At the HSE06 ΔSCF on r2SCAN+rVV10 geometries level, an N atom (bonded to 3 H, and to Ga of the surface) of intact adsorbed NH3 on clean GaAs(110) slab (surface coverage 0.74 nm⁻²) (remark: its lab check passed, but had no case like this) shows a N 1s binding energy (referenced to the vacuum level of the adsorbate-free surface, calibrated to one measured line) of 405.40 eV.